We ran HISS on defect complex of Sn_Ga and H near the interface of amorphous SiO2 on amorphous InGaZnO4 (depth in a-InGaZnO4 = 2.6 Å, relative to interface 1) (remark: one site in one model; shallow levels aren't counted) and found that its stable charge state across the a-InGaZnO4 band gap is 2 e. We ran HSE on missing O atom near the interface of amorphous Al2O3 with amorphous InGaZnO4 (depth in a-Al2O3 = 2.0 Å, relative to interface 2) (remark: one site in one model; shallow levels aren't counted; a lower structure may be missing) and found that its stable charge state across the a-InGaZnO4 band gap is 2 e.